Computed values

The (100) facet of Ti-Ta-W compound TiTaW4 (Cmmm, no. 65) (6.7 Å thick film) was studied in HSE06 hybrid DFT (remark: doubtful: it includes the strain energy of another functional's geometry), where its specific surface energy equals 3.4 J/m^2.
Within SevenNet-l3i5 (machine-learned potential), the (110) facet of Zr-Pd-Ag compound Zr4PdAg (P4/mmm, no. 123) (9.3 Å thick film) is found to have a specific surface energy of 1.2 J/m^2.
The (11-20) facet of La-Ni-In compound LaNi2In (R-3m, no. 166) (4.4 Å thick film) was studied in MACE-MPA-0 (machine-learned potential), where its specific surface energy equals 1.0 J/m^2.
The (100) surface of ThCuPO (P4/nmm) (5.8 Å film) was studied in HSE06 hybrid DFT (remark: doubtful: it includes the strain energy of another functional's geometry), where its specific surface energy equals 1.6 J/m^2.
The (10-11) surface of Y2Ni2Se (R-3m) (13.4 Å film) was studied in HISS (remark: doubtful: it includes the strain energy of another functional's geometry), where its specific surface energy equals 1.3 J/m^2.
Within DFT (PBEsol), the (100) facet of SnSeTe (C2/m, no. 12) (5.8 Å thick film) is found to have a specific surface energy of 0.1 J/m^2.
Within HSE06 hybrid DFT, the (010) facet of gallium aluminum antimonide GaAl2Sb3 (Cc, no. 9) (6.5 Å thick film) is found to have a specific surface energy of 0.6 J/m^2.
The (110) facet of W-Ir-Al compound WIr2Al (P4/mmm, no. 123) (10.0 Å thick film) was studied in r2SCAN meta-GGA, where its specific surface energy equals 3.1 J/m^2.
Within PET-OMat-S (machine-learned potential), the (101) facet of lanthanum ruthenium phosphide LaRu2P2 (I4/mmm, no. 139) (3.8 Å thick film) is found to have a specific surface energy of 1.5 J/m^2.
The (11-20) facet of cesium mercury phosphide Cs4HgP2 (R-3m, no. 166) (9.2 Å thick film) was studied in SevenNet-l3i5 (machine-learned potential), where its specific surface energy equals 0.1 J/m^2.
Within r2SCAN meta-GGA, the (110) facet of Sc-Nb-Co compound ScNbCo2 (P4/mmm, no. 123) (4.3 Å thick film) (remark: doubtful: it includes the strain energy of another functional's geometry) is found to have a specific surface energy of 1.9 J/m^2.
The (010) facet of barium magnesium silicide BaMgSi (Pnma, no. 62) (7.1 Å thick film) was studied in MACE-MPA-0 (machine-learned potential), where its specific surface energy equals 0.7 J/m^2.
Within r2SCAN meta-GGA, the (100) facet of La-Zn-In compound La6ZnIn (I4/mmm, no. 139) (13.2 Å thick film) is found to have a specific surface energy of 0.7 J/m^2.
The (001) facet of CsI2Br (Pnma, no. 62) (14.5 Å thick film) was studied in PBEsol+D3(BJ) (remark: doubtful: it includes the strain energy of another functional's geometry), where its specific surface energy equals 0.2 J/m^2.
The (001) facet of Ta-Nb-W compound Ta5NbW6 (Immm, no. 71) (20.4 Å thick film) was studied in DFT-LDA (remark: doubtful: it includes the strain energy of another functional's geometry), where its specific surface energy equals 3.5 J/m^2.
Within HSE06 hybrid DFT, the (001) facet of magnesium silver fluoride MgAgF4 (P2_1/c, no. 14) (8.1 Å thick film) (remark: doubtful: it includes the strain energy of another functional's geometry) is found to have a specific surface energy of 0.4 J/m^2.
The (100) facet of lanthanum ruthenium iridium boride LaRuIrB2 (I-4m2, no. 119) (3.9 Å thick film) was studied in r2SCAN+SOC, where its specific surface energy equals 2.0 J/m^2.
Within SOGGA, the (11-20) facet of SnGe8C (R3m, no. 160) (5.9 Å thick film) (remark: doubtful: it includes the strain energy of another functional's geometry) is found to have a specific surface energy of 0.6 J/m^2.
Within HSE06 hybrid DFT, the (110) facet of Hf-Ta-Fe compound Hf5TaFe4 (P4/mmm, no. 123) (6.6 Å thick film) (remark: doubtful: it includes the strain energy of another functional's geometry) is found to have a specific surface energy of 1.9 J/m^2.
The (11-20) facet of BaZnOS (P3m1, no. 156) (4.0 Å thick film) was studied in PET-OMAD-S+D3(BJ) (machine-learned potential), where its specific surface energy equals 0.7 J/m^2.
Within HSE06 hybrid DFT, the (010) surface of V4Rh (C2/m) (8.3 Å film) (remark: doubtful: it includes the strain energy of another functional's geometry) is found to have a specific surface energy of 2.9 J/m^2.
The (10-10) surface of IrCu3 (P63/mmc) (9.0 Å film) was studied in optB88-vdW (remark: doubtful: it includes the strain energy of another functional's geometry), where its specific surface energy equals 1.3 J/m^2.
Within DFT (PBEsol), the (100) facet of zirconium antimonide Zr2Sb (I4/mmm, no. 139) (6.1 Å thick film) is found to have a specific surface energy of 1.7 J/m^2.
Within BEEF-vdW, the (11-20) facet of Hf2CSb (P6_3/mmc, no. 194) (8.4 Å thick film) (remark: doubtful: it includes the strain energy of another functional's geometry) is found to have a specific surface energy of 1.8 J/m^2.